According to PBE0-D3(BJ)//ωB97X-D3(BJ), the gas-phase dissociation 4-FC6H4NH2 → C6H5FN (SMILES [NH]c1ccc(F)cc1) + H (parent molecule: 4-fluoroaniline) (remark: not checked against measurements) has a bond dissociation energy at 0 K of 3.72 eV.

According to r²SCAN, one additional O atom incorporated in an amorphous Ru₇₂B₂₈ matrix (averaged over supercells, no ZPE correction) (remark: not checked against measurements; leaves out a cell with no converged saddle; for H in metallic glasses such barriers are mostly above the measured ones; a learned potential made the glass) has an activation energy of permeation (per atom, from triplet O2 gas) of 1.01 eV and an activation energy of diffusion of 1.58 eV.

According to r²SCAN, H interstitial in an amorphous Ga-Zn mixed oxide (Ga:Zn = 1:5 by moles of metal) (charge state -1, H bonded to two Zn atoms (1.68 and 1.78 Å), closest O 2.67 Å away from H) (remark: a learned potential made the glass; this method's wavenumbers just missed their lab check) has a highest harmonic wavenumber of H of 1343 cm-1 and a Bader charge of H of -0.43 e.

According to r²SCAN, a Zn atom (with a share of the trapped electrons; neighbours O at 2.01, 2.01 and 2.22 Å; nearest metal Ga at 2.48 Å; 3.75 Å from the defect) at interstitial H (charge -1; as a hydroxyl; nearest metals Ga at 2.4 Å, Ga at 2.5 Å, Zn at 2.8 Å, Ga at 2.9 Å and Ga at 3.1 Å) in InGaZnO₄ in the amorphous phase (remark: such values missed their lab check; a learned potential made the glass; metals trap two of the electrons, and in HSE06 such forms are almost never as stable as charge +1) has a quadrupole coupling C_Q of ⁶⁷Zn of 27.1 MHz and a field-gradient asymmetry η of 0.68.

According to transition-state theory on optB88-vdW//r²SCAN+rVV10, bis(ethylcyclopentadienyl)ruthenium adsorbed on a full inhibitor layer of pivalic acid (bound by tBuCOOH + OH* → C5H9O2* + H2O; 2.8 per nm²) on OH-terminated amorphous SiO₂ (4.1 OH nm⁻²) (lateral cell area: 1.45 nm²) (remark: not checked against measurements; one patch of a glass that a learned potential made; the slab has a lower form; with estimated vibrations) has a Arrhenius activation energy of molecular desorption (250 °C) of 0.83 eV, a log10 of the rate constant of molecular desorption in s⁻¹ (150 °C) of 8.3, a log10 of the rate constant of molecular desorption in s⁻¹ (250 °C) of 10.2 and a log10 of the rate constant of molecular desorption in s⁻¹ (350 °C) of 11.5.

According to PBEsol, the band of the Hf-O stretch of O bonded to Hf and Si (mixed with the motion of the slab's own bonds; one mode per cell) at the reacting site after the step O-H* + Hf(NEtMe)4 → O-Hf(NEtMe)3* + HNEtMe on Si(100)-(2×1) surface made up of H–Si–Si–OH dimers with all OH groups on one side of the row (lateral cell size 1.2 nm²) (remark: not checked against measurements; the product may have lower forms; rough, from few k-points) has an infrared intensity (per cell, summed over both in-plane directions) of 8.1 km/mol.

At the r²SCAN+rVV10 level, the etch reaction CoCl2(s) + CO(g) → CoCl2(CO)(g) of solid CoCl₂ (R-3m) (remark: another spin state is close in energy) shows an overall reaction energy per atom removed of 1.51 eV.

At the PBEsol on HSE06 geometries level, Cu on the Hf site in monoclinic HfZrO₄ (Pc, No. 7) (polar orthorhombic phase, Hf and Zr in alternate (001) planes, charge 0, spin 3/2, about C1 symmetry, nucleus: Hf with 7 O at 2.01 to 2.36 Å, 4.01 Å from the atom with the most spin) (remark: a lower, rearranged state exists) shows a net spin on the atom (in its Voronoi cell) of -0.007 electrons.